First-principles data

- a-InGaZnO₄ (low density, 5.24 g/cc), O atom (neighbours In at 2.13 Å (which has 5 O), In at 2.16 Å (5 O), In at 2.17 Å (4 O), In at 2.23 Å (6 O); 3.47 Å from the defect) at an O vacancy (charge +1; the missing O was bonded to 1 In and 2 Zn; nearest metals Zn at 2.0 Å, In at 2.2 Å, Zn at 2.9 Å, Ga at 3.1 Å and Ga at 3.3 Å): DFT-r2SCAN (remark: a learned potential made the glass; it may ionize in a larger cell; this form is never the stable one in HSE06) net s spin on the atom (in its PAW sphere) 0.010 electrons, net p spin on the atom (in its PAW sphere) 0.022 electrons